Simulation summary

amorphous InGaZnO₄ cooled from the melt at 3 K/ps, O atom (bonded to 1 In, 1 Ga and 2 Zn; 3.85 Å from the defect) at interstitial H (charge -1; as H on metal; nearest metals Zn at 1.6 Å, Ga at 2.0 Å, Zn at 2.2 Å, Zn at 2.8 Å and Ga at 2.9 Å)
functional: LAK on r2SCAN geometries
remark: such values missed their lab check; a learned potential made the glass; usually not the lowest form at this charge
quadrupole coupling C_Q of ¹⁷O: -2.40 MHz

a-Si₃N₄ (NH₂ areal density = 4.3 nm⁻², NH areal density = 4.3 nm⁻²), etch step (*N)2(*NH)Si(NH2) + HF(g) + HF(g) → (*N)(*NH)SiF(NH2) + *NH + HF(g) (HF breaking the Si-N back bond (to *N), with a second HF as the proton's relay), surface Si with pre-reaction bonds to N of 1.71, 1.71, 1.81 and 1.85 Å, of which the 1.81 Å one breaks, lateral cell area 1.16 nm²
functional: transition-state theory on HSE06-D3(BJ)//r2SCAN+rVV10
remark: r2SCAN+rVV10 missed its lab check on barriers; a higher saddle may lie on the way; a lower adsorbed state, with the proton already passed, may exist; a proton is already shared or passed in the adsorbed state; its edge-sharing tetrahedra may be unusually reactive; one patch of a glass that a learned potential made; one site of one small amorphous model; the surface is metastable, as it has a lower form
log10 of the rate constant of crossing the barrier in s⁻¹ (from the adsorbed state, 25 °C): -14.4
log10 of the rate constant of crossing the barrier in s⁻¹ (from the adsorbed state, 250 °C): -2.9
log10 of the rate constant of crossing the barrier in s⁻¹ (from the adsorbed state, 600 °C): 3.3

INT2 for Ga–P cleavage by HF in the GaP cluster model Ga(OH)₂(H₂O)-PH₂ in aqueous solution, 2 further explicit waters, etchant at 1 mol/L, a path on which the metal first binds the new group; at this point: with the bond whole and a new group other than water on the metal
functional: B3LYP-D4/C-PCM
Ga-P distance (bond to the leaving group): 2.642 Å
Ga-F distance (new bond): 1.844 Å
angle between the new bond and the bond to the leaving group: 86 degrees

short-circuited capacitor of tetragonal P4mm BaTiO₃(001) with Co-terminated CoAl(001) electrodes, 16 cation planes thick, ending in TiO2 below and BaO above, CsCl-type CoAl strained to fit the film, abrupt single-domain model, polarized away from the top interface
functional: spin-polarized r2SCAN+rVV10 on geometries relaxed without spin
remark: the same calculation in HSE06 missed its lab check; sensitive to spin; carriers spilled into the film in r2SCAN+rVV10, so barriers and fields reflect a pinned band edge, not the interface
electron barrier (interface that the polarization points away from): 0.14 eV
electron barrier (interface that the polarization points toward): -0.01 eV
hole barrier (interface that the polarization points away from): 2.07 eV
hole barrier (interface that the polarization points toward): 2.22 eV

(0001) face of 4H-SiC with a single hydrogen atom on every outermost silicon, reaction Si-H* + HfCl4 → Si-HfCl3* + HCl, slab cell with a surface area of 0.98 nm²
functional: ωB97M-V//r2SCAN+rVV10
remark: not checked against measurements; on the hexagonally stacked one of this polytype's two terraces
reaction energy (from the separated reactants to the adsorbed products): 1.88 eV
reaction energy (from the separated reactants to the separated products): 2.09 eV
desorption energy of the gaseous product: 0.21 eV

lanthanum on the hafnium sublattice at the 90-degree head-to-tail (011) domain wall in Pca21-phase Hf₀.₅Zr₀.₅O₂, a twin that exchanges b and c, by the operation (a,c,b), cations ordered in planes that alternate along a, charge -1, defect at (0, 0, 0) of the non-polar parent's cell, one defect per 75 Å² of wall, wall moving with oxygen staying in its cation tetrahedron
functional: HSE06 on r2SCAN+rVV10 geometries
remark: not checked against measurements
barrier for the same area of wall without the defect: 0.041 eV

Si dangling bond (backed by three Si) with added NH2 near the interface of HfO2 on Si(001), 0.6 Å deep in Si, interface 1, top HfO₂/Si(001) interface
functional: HISS
remark: one site in one model; a nearby site is lower; a lower state of another sort isn't counted; the site was built around H, so may be tight; a lower structure may be missing; the passivant also bonds to other atoms; not checked against measurements
binding energy (positive if bound) relative to a free NH2 radical (Fermi level at the VBM of Si): 3.09 eV

one Al atom on free-standing monolayer 1T-HfS2 with one S vacancy in the upper face
functional: RPBE on r2SCAN+rVV10 geometries
remark: not checked against measurements
barrier to pass through the sheet from where it lands (from above): 2.24 eV
barrier to pass through the sheet from where it lands (from below): 1.91 eV

amorphous Ga-Zn oxide (Ga:Zn = 1:5), O atom (neighbours Zn at 1.98 Å (which has 4 O), Zn at 1.99 Å (4 O), Zn at 2.13 Å (4 O), Zn at 2.15 Å (4 O); H at 2.27 Å; 2.27 Å from the defect) at interstitial H (charge 0; as H on metal; nearest metals Zn at 1.7 Å, Zn at 1.8 Å, Zn at 2.4 Å, Zn at 2.7 Å and Zn at 3.4 Å)
functional: r²SCAN
remark: a learned potential made the glass; the structure isn't a minimum in HSE06; this form is never the stable one in HSE06
isotropic ¹⁷O hyperfine coupling: -38.6 MHz
principal ¹⁷O hyperfine value (smallest in size): -16.5 MHz
principal ¹⁷O hyperfine value (middle in size): -16.6 MHz
principal ¹⁷O hyperfine value (largest in size): -82.6 MHz

O vacancy in amorphous In–Ga–O with a cation ratio In:Ga of 1:1, averaged over samples, Fermi level at EC, chemical potential from ½O₂
functional: DD-PBE0
remark: a learned potential made the glass; not checked against measurements
formation energy at the most stable site (charge +2): 2.73 eV
formation energy at the most stable site (charge 0): 2.46 eV

the transition state of the gas-phase protolysis TiI4 + CH3OH → Ti(CH3O)I3 + HI, singlet path
functional: ωB97X-D3(BJ)
Ti-I distance (breaking bond): 3.11 Å
Ti-I Mayer bond order (breaking bond): 0.44
H-O distance (breaking bond): 1.35 Å
H-O Mayer bond order (breaking bond): 0.24
Ti-O distance (forming bond): 1.85 Å
Ti-O Mayer bond order (forming bond): 0.78

amorphous multicomponent oxide with In, Ga and Zn cations in a mole ratio of 1:3:2, Zn atom (bonded to 4 O; 3.55 Å from the defect) at an O vacancy holding one H (charge +1; as H on metal; the missing O was bonded to 2 In, 1 Ga and 1 Zn; nearest metals In at 2.1 Å, In at 2.2 Å, Ga at 2.2 Å, Zn at 2.6 Å and Zn at 3.6 Å)
functional: LAK on r2SCAN geometries
remark: such values missed their lab check; a learned potential made the glass
quadrupole coupling C_Q of ⁶⁷Zn: 21.2 MHz

F_i in a-Ga-Zn-O (Ga:Zn = 2:1), -1 charge state, F as fluoride coordinated to two Ga atoms at 2.05 and 2.05 Å
functional: r²SCAN
remark: a learned potential made the glass
highest harmonic wavenumber of the defect's atoms, with the host held: 400 cm-1
Bader charge of that F: -0.81 e

amorphous HfO2 with 6.7 OH per nm², reaction OH* + CF3COOH → O2CCF3* + H2O, 1.19 nm² cell, gas at 10 Pa
functional: transition-state theory on r2SCAN+rVV10
remark: not checked against measurements; an upper limit; one patch of a glass that a learned potential made; with estimated vibrations
Arrhenius activation energy of desorption of the gaseous product (250 °C): 0.67 eV
log10 of the prefactor of desorption of the gaseous product in s⁻¹ (250 °C): 15.8
log10 of the rate constant of desorption of the gaseous product in s⁻¹ (250 °C): 9.3

(110) surface of molybdenum with a 2×1 superstructure of oxygen in threefold hollows at half-monolayer coverage, C atom (bonded to O and Ru, and to 3 Mo of the surface) of intact adsorbed tricarbonyl(1,3-cyclohexadiene)ruthenium, at a coverage of 0.89/nm²
functional: RPBE ΔSCF on r2SCAN+rVV10 geometries
remark: not checked against measurements; at best metastable, as a reacted form is lower
core-level C 1s binding-energy shift (relative to C bonded to O and Ru in gaseous Ru(chd)(CO)3, after adding the adsorbate-free surface's work function): -3.04 eV

gas-phase reaction CH2CHCCH → CHCHCCH + H
functional: CCSD(T)//PBE0-D3(BJ)
remark: not checked against measurements
reaction enthalpy at 298 K: 471.6 kJ/mol

OCH₃-terminated α-cristobalite SiO₂(101) (4.9 OCH₃/nm²), surface Si atom (bonded to 4 O; 3.3 Å below the surface's top heavy atom; one of 4 alike)
functional: r2SCAN on r2SCAN+rVV10 geometries
Bader charge of Si (ground state): 3.24 e
Bader charge of Si (with the core hole, counting its charge): 3.52 e

one Mo atom on free-standing pristine hexagonal bilayer SiO2
functional: RPBE on r2SCAN+rVV10 geometries
remark: not checked against measurements
barrier to pass through the sheet from where it lands: 1.70 eV

one Pd atom adsorbed on 6% biaxially tensile-strained free-standing pristine monolayer 1H-WSe₂
functional: HSE06+rVV10 on r2SCAN+rVV10 geometries
remark: not checked against measurements; assumes that the spin changes freely
barrier to pass through the sheet from where it lands: 1.49 eV

perovskite-type KNbO₃, (001) layer biaxially strained by -2%, P4mm space group, pseudocubic a axis no longer than b
functional: r2SCAN+rVV10
remark: not checked against measurements; the cell is polar, so this may be a frozen ferroelectric's response
ionic polarization from formal charges: 29.4 μC/cm²

bare tetragonal W2N(001), of the β-Mo2N type, MoO2Cl2 adsorbed, 10 Pa gas pressure, 1.46 nm² cell
functional: transition-state theory on r2SCAN+rVV10
remark: not checked against measurements; the slab has a lower form
log10 of the equilibrium fractional coverage by the intact molecule, ignoring reactions (250 °C): 0.0

aqueous SiF₃-OSiH₃ + OH⁻ reaction (Si–O cleavage, SiO₂ cluster model), 3 extra explicit H2O, [etchant] = 1 M, associative pathway
functional: LC-ωPBE-D3(BJ)/SMD//B3LYP-D4
remark: this method missed its lab check
Gibbs energy of the fourth transition state relative to the separated reactants (Si-O breaks, 25 °C): -23.9 kJ/mol
Gibbs energy of the product complex relative to the separated reactants (25 °C): -63.9 kJ/mol

t-HfO₂:Sr (P42/nmc) with 6.25% Sr on the cation sublattice and 3.12% charge-compensating V_O on the O sublattice, -2% biaxial strain relative to the polar phase's (111) plane, lowest-energy orientation for this phase, one Hf₃₀Sr₂O₆₂ SQS cell
functional: PBEsol
remark: not checked against measurements; the tetragonal cell is distorted, and is tetragonal only on average
computed band gap (counting any defect levels): 4.1 eV

wurtzite AlN doped with 12.5% B on the cation sites, fully relaxed, single Al₄₂B₆N₄₈ SQS
functional: r²SCAN
remark: the same calculation in r2SCAN+rVV10 missed its lab check
optical permittivity perpendicular to c: 4.29
optical permittivity along c: 4.47

gas-phase reaction YEtCl2 → YCl2 + Et
functional: a collision-limit estimate on CCSD(T)//PBE0-D3(BJ)
remark: not checked against measurements
log10 of an upper bound on the high-pressure rate constant in s⁻¹ (200 °C): -11.3
log10 of an upper bound on the high-pressure rate constant in s⁻¹ (300 °C): -6.0
log10 of an upper bound on the high-pressure rate constant in s⁻¹ (400 °C): -2.3

t-Hf₀.₅Zr₀.₅O₂:Ba (P42/nmc) with 6.25% Ba on the cation sublattice and 3.12% charge-compensating V_O on the O sublattice, +2% biaxial strain relative to the polar phase's (001) plane, lowest-energy orientation for this phase, one Hf₁₅Zr₁₅Ba₂O₆₂ SQS cell
functional: PBEsol
remark: the same calculation in r2SCAN+rVV10 missed its lab check; the tetragonal cell is distorted, and is tetragonal only on average
mean static permittivity (at fixed strain): 31.6
static permittivity normal to the film (at fixed strain, with its fourfold axis in the film's plane): 36.7
lowest principal static permittivity (at fixed strain): 24.7
middle principal static permittivity (at fixed strain): 32.0
highest principal static permittivity (at fixed strain): 38.0

the reaction SiCl2F* → SiClF* + Cl* on Si-terminated CoSi2(111)
functional: rev-vdW-DF2
remark: not checked against measurements
reaction energy (each species adsorbed separately): 0.17 eV

amorphous In-Ga-Zn oxide (In:Ga:Zn = 1:3:6), Ga atom (bonded to 4 O; 3.14 Å from the defect) at interstitial H (charge -1; as a hydroxyl; nearest metals Ga at 2.4 Å, Zn at 2.6 Å, In at 2.7 Å, In at 2.7 Å and Zn at 3.0 Å)
functional: LAK on r2SCAN geometries
remark: such values missed their lab check; a learned potential made the glass; metals trap two of the electrons, and in HSE06 such forms are almost never as stable as charge +1
quadrupole coupling C_Q of ⁷¹Ga: 21.2 MHz

platinum (Pt) in #225, freestanding 3.05 nm thick membrane with (110) surface orientation, made, 22 ML, T = 300 K, I ∥ [001]
functional: PBEsol + non-self-consistent spin-orbit coupling
remark: not checked against measurements
ballistic conductance per width: 41.1 G₀/nm
ballistic conductance per cross-sectional area: 1.05 ×10¹⁵ S/m²
ratio to the bulk's ballistic conductance per area: 0.594
ratio to the bulk's conductivity (at the same constant relaxation time): 0.336

chd adsorbed on Ru(0001) precovered with 1.9 (EtCp) per nm², 1.59 nm² cell, chd: 1,3-cyclohexadiene
functional: rev-vdW-DF2
net Bader charge on the adsorbate: -0.45 e
work function change on adsorption: -0.25 eV
highest harmonic wavenumber of the adsorbate: 3035 cm-1

AbC AcB-stacked antiparallel bilayer SnS₂, out-of-plane pressure of 8 GPa, stacking labeled bottom to top, anions in uppercase
functional: rev-vdW-DF2
remark: not checked against measurements
electrostatic potential step (vacuum above minus below): 97.8 mV
interlayer shear mode of rigid layers: 43.7 cm-1
interlayer breathing mode of rigid layers: 71.1 cm-1
mean electrostatic potential at the upper layer's atoms minus the lower's: 97.3 mV

Ga-Zn-O in the amorphous phase (Ga:Zn at. ratio 5:1), O atom (bonded to 3 Ga; 3.83 Å from the defect) at an O vacancy (charge +2; the missing O was bonded to 2 Ga and 1 Zn; nearest metals Ga at 2.0 Å, Zn at 2.4 Å, Ga at 2.9 Å, Ga at 3.0 Å and Ga at 3.1 Å)
functional: LAK on r2SCAN geometries
remark: such values missed their lab check; a learned potential made the glass; includes a lasting rearrangement of the glass
quadrupole coupling C_Q of ¹⁷O: 5.49 MHz